TiGeSi (space group Fdd2), P = 4.5 GPa by DFT-PBE -> maximum distance from Ti to its first-shell neighbors 2.814 Å, volumetric strain -3.303 %
TiO2(B) (space group C2/m), (001) biaxial strain, ε = +1.5% by DFT (LDA) -> maximum distance from Ti to its first-shell neighbors 2.116 Å, strain along the (001) plane normal -1.060 %
Ti2TaHfSi4 (space group Pmm2), P = 3 GPa by DFT-PBE -> maximum distance from Ti to its first-shell neighbors 2.899 Å, volumetric strain -2.559 %
AlCuTi2 (space group Cmmm), +1.2% uniaxial deformation along [100] by DFT-r2SCAN -> maximum distance from Ti to its first-shell neighbors 2.884 Å, avg. transverse strain εT -0.364 %
Ti2SrBaO6 (space group Cm), -0.5% uniaxial deformation along [010] by DFT-PBEsol -> maximum distance from Ti to its first-shell neighbors 2.123 Å, avg. transverse strain εT 0.189 %
VTiNb2O8 (space group Cm), +0.75% uniaxial deformation along [001] by DFT (LDA) -> maximum distance from Ti to its first-shell neighbors 2.300 Å, avg. transverse strain εT -0.223 %